First-principles data

Within rev-vdW-DF2, an ordered monolayer of the thiol C10H5F17S (R-SH → RS* + H*, R = 1H,1H,2H,2H-perfluorodecyl, H* on a surface anion) on pristine (111) face of Cu2O (1.61 molecules/nm², 1 per cell) (remark: a non-stoichiometric surface may be more stable; includes a rearrangement of the surface) is found to have a number of tail bonds in the gauche conformation of 0 per cell, an average number of bonds to the surface of 2 per molecule and an average S(molecule)–Cu(surface) bond distance of 2.17 Å.

the loss of one H atom from adsorbed SiH4 to the Ru(0001) surface, leaving SiH3* and H*, at a silicon precoverage of 11.8 atoms per nm² (surface cell area 1.02 nm²) was studied in optB88-vdW//rev-vdW-DF2 (remark: the same calculation in rev-vdW-DF2 missed its lab check on clean surfaces' barriers; an adsorbed state may be short-lived; the layer has a lower arrangement that the search missed), where its energy barrier for the surface reaction from the adsorbed initial state equals 0.31 eV.

Within transition-state theory on HSE06-D3(BJ)//r²SCAN+rVV10, the reaction O-H* + hexyne → O-(hexyne·H)* (hexyne = 3-hexyne) on amorphous HfO2 surface with an OH density of 6.7 nm⁻² (lateral cell area 1.19 nm², under 10 Pa of gas) (remark: r2SCAN+rVV10 missed its lab check on sticking probabilities; a lower path may exist; one patch of a glass that a learned potential made) is found to have an Arrhenius activation energy of the reaction from the adsorbed state at 250 °C of 1.86 eV, a log10(k/s⁻¹) from the adsorbed state at 250 °C of -7.1, a log10 kr (reverse reaction, kr in s⁻¹) at 250 °C of -14.6 and a lg of the reactive collision probability at the surface at 250 °C of -15.0.

Within PBEsol at r²SCAN's lattice, the (B_Si + C_Si) complex in beta-Si3N4 (charge +1, Cs symmetry, local vibrational mode: the highest of 4 found about its light atoms, mainly a stretch of N-C) (remark: further local modes may be missing) is found to have a harmonic wavenumber ν̃ of 1286 cm⁻¹.